Simulation summary

MACE-MPA-0 (machine-learned potential) run on trigonal calcium zirconium oxide (space group No. 156), (112̄0)-oriented surface, 5.3 Å thin film finished: surface energy per unit area = 1.0 J/m²
GGA-PBEsol run on Ta₂GaC MAX phase (space group No. 194), (112̄0)-oriented surface, 4.6 Å thin film finished: surface energy per unit area = 2.8 J/m²
GGA-PBEsol run on hexagonal CdZn (space group No. 187), (112̄0)-oriented surface, 10.2 Å thin film (remark: doubtful: it includes the strain energy of another functional's geometry) finished: surface energy per unit area = 0.6 J/m²
PBE0 run on monoclinic Sb₄S₄BrI₃ (space group No. 6) finished: calculated largest gap near E_F = 2.808 eV, calculated HOMO-LUMO energy gap ΔE_HL = 2.808 eV
GGA-PBE run on orthorhombic Si₃C₂Ge (space group No. 20) finished: volume = 14 Å^3/atom
DFT-LDA run on Sc3GaBAl3N8 (space group Pm) (remark: doubtful: it includes the strain energy of another functional's geometry) finished: mixing energy relative to Sc₃Ga₂Al₃N₈ and Sc₃B₂Al₃N₈ in the Pm structure = 36.16 meV atom⁻¹
mBJ run on orthorhombic CsLi₂Cl₃ (space group No. 63), Cd-on-Li substitution (Cd_Li), 1/8 substitution finished: total magnetization of the cell = 1 Bohr magnetons, largest atomic spin magnetic moment = 0.310 Bohr magnetons
GGA-PBEsol run on orthorhombic CuGaSSe (space group No. 24), neutral Ga-on-S antisite defect (Ga_S), 32 atoms per supercell finished: mean outward relaxation of the nearest neighbours around the defect = 0.139 Å, largest atomic shift in the host crystal = 0.406 Å
GGA-PBEsol run on hexagonal Ge₃C (space group No. 186), neutral Ge-on-C antisite defect (Ge_C), 32-atom simulation cell, C-rich chemical potentials finished: energy of formation = -2.2 eV
r²SCAN run on TaNbN2 (space group Cm) finished: DOS near E_F (about ±0.4 eV) = 0.068 states/eV per atom
RPBE run on tetragonal K₂ReICl₅ (space group No. 107) finished: largest atomic spin magnetic moment = 2.235 Bohr magnetons
GGA-PBE run on cubic Na₂CdSi (space group No. 216), (110)-oriented surface, 9.9 Å thin film finished: average nearest-neighbor distance = 2.847 Å, height difference between the highest and lowest nuclei in the film = 8.950 Å, shortest interatomic contact = 2.746 Å
DFT-LDA run on monoclinic HfSnTe₃S (space group No. 6), two-dimensional (2D) nanosheet, 1 monolayer (remark: doubtful) finished: vacuum work function = 5.5 eV
LDA (VWN) run on cubic SrTiO3 (space group Pm-3m), La substituting for Sr, 1 in 8 finished: calculated largest gap near E_F = 1.979 eV, calculated HOMO-LUMO energy gap ΔE_HL = 0.000 eV [measured: undoped SrTiO3 (cubic perovskite, Pm-3m): band gap 3.25 eV]
GGA-PBE run on B1 lead sulphide, (001)-oriented surface, 12.1 Å thin film finished: E_vac − E_VBM = 4.5 eV [measured: PbS (Fm-3m): ionisation energy 5 eV (photoemission threshold)]
GGA-PBE run on Mo4S3Te5, As substituting for Te (site 2 of 5) in a sheet, 10% As finished: DOS near E_F (about ±0.4 eV) = 0.394 states/eV per atom
HSE06@PBE run on Ga2SeS (space group Pmn21), (100) surface, 5.6 Å film finished: conduction band minimum below the vacuum level = 5.0 eV
PET-OMat-S (machine-learned potential) run on half-Heusler TiCoSb (space group F-43m) finished: formation energy from the elements = -0.7 eV/atom
GGA-PBE run on MoSBr (space group F-43m), neutral Br-on-Mo antisite, 24-atom cell finished: mean outward relaxation of the nearest neighbours around the defect = 0.527 Å, largest atomic shift in the host crystal = 0.589 Å
GGA-PBE run on rhombohedral lithium aluminum disulfide (space group No. 160), (112̄0)-oriented surface, 9.5 Å thin film finished: average nearest-neighbor distance = 2.235 Å, height difference between the highest and lowest nuclei in the film = 8.514 Å, shortest interatomic contact = 2.114 Å
rev-vdW-DF2 run on GaCCl (space group P-3m1), sheet, 1 layer finished: vacuum work function = 6.1 eV
PBE+D3 run on monoclinic potassium bisulfide (space group No. 11), (100)-oriented surface, 8.4 Å thin film finished: E_vac − E_VBM = 4.4 eV
rSCAN run on Al4P3As (space group Cm), (010) surface, 3.9 Å film (remark: doubtful: it includes the strain energy of another functional's geometry) finished: surface energy per unit area = 0.8 J/m²
PW91 run on rhombohedral manganese monosulfide (space group No. 166) finished: largest atomic spin magnetic moment = 4.104 Bohr magnetons [measured: MnS (α, Fm-3m): ordered moment 5 μB (for Mn, low temperature, neutron diffraction)]
DFT-LDA run on tetragonal K₂Ag₂TiTe₄ (space group No. 132) (remark: doubtful) finished: electron band mass = 1.35 m_e
GGA-PBE run on CaF2-type cobalt disilicide, Ga-on-Si substitution (Ga_Si), 1/16 substitution finished: lattice constant a = 5.394 Å, mean dopant–neighbour distance over the 4 closest atoms = 2.392 Å, atomic volume change ΔΩ/Ω_0 = 1.249 %
WC run on rhombohedral Ga₅AlAs₆ (space group No. 146), C-on-As substitution (C_As) (site 4 of 4), 1/12 substitution (remark: doubtful: it includes the strain energy of another functional's geometry) finished: energy of substitution = 2.4 eV
HSE06@PBE run on NaCl-type barium monoxide, (001)-oriented surface, 8.4 Å thin film finished: calculated bandgap = 3.2 eV [measured: bulk BaO (Fm-3m): band gap 3.9 eV]
r²SCAN run on orthorhombic SiCO₄ (space group No. 20), (110)-oriented surface, 13.5 Å thin film finished: conduction band minimum below the vacuum level = 5.4 eV
HSE06@PBE run on zinc(II) selenide, (101̄0)-cut slab, ca. 14 Å thick finished: conduction band minimum below the vacuum level = 3.7 eV
SCAN run on trigonal In₂AlSb₃ (space group No. 156) finished: calculated minimum vertical band gap = 0.266 eV
PET-OMAD-S (machine-learned potential) run on trigonal Si₅C (space group No. 156), B-on-C substitution (B_C), 1/4 substitution finished: energy of substitution = -0.9 eV